Computed values

Compound	Symmetry	Case	Functional	Result
ferruccite (NaBF4)	Cmcm	(001) facet, 13.7 Å film	GLLB-SC	calculated band-gap energy 14.69 eV
tetragonal Hf2Au(110) slab	I4/mmm	4.5 Å film	DFT (PBEsol)	surface formation energy 2.02 J/m2
monoclinic Zr4Nb2C3N3	Pm	-	DFT (PBEsol)	ΔHf -1.36 eV/atom
Al3As2Sb	I-4m2	-	DFT (PBE)	average volume per atom 25.7 Å3/atom